- Cd3 Nb1 (Pm-3m, #221): HSE DOS near E_F (about ±0.2 eV) 0.326 states/eV per atom, ⟨v_F⟩ 6.445 10⁵ m/s
- Ag2 Sb1 (Fm-3m, #225): OFR2 DOS near E_F (about ±0.2 eV) 0.387 states/eV per atom, ⟨v_F⟩ 8.989 10⁵ m/s
- As2 C1 Zn1 (R-3m, #166): TASK DOS near E_F (about ±0.2 eV) 0.357 states/eV per atom, ⟨v_F⟩ 7.137 10⁵ m/s
- Al4 Au1 Rh1 Y2 (Amm2, #38): AM05 DOS near E_F (about ±0.2 eV) 0.481 states/eV per atom
- Al2 Co1 Ni3 (P2/m, #10): vdW-DF DOS near E_F (about ±0.2 eV) 0.818 states/eV per atom, spin polarisation of the electronic states near the Fermi level -34.15 %, highest spin moment of any atom 1.301 μB
- AlB2-type niobium diboride (P6/mmm, #191): PBEsol+SOC DOS near E_F (about ±0.2 eV) 0.333 states/eV per atom, ⟨v_F⟩ 8.316 10⁵ m/s
- Ni1 Sn2 (I4/mcm, #140): optB88-vdW DOS near E_F (about ±0.2 eV) 0.482 states/eV per atom
- V2MoMn (F-43m): WC DOS near E_F (about ±0.2 eV) 0.564 states/eV per atom, ⟨v_F⟩ 4.812 10⁵ m/s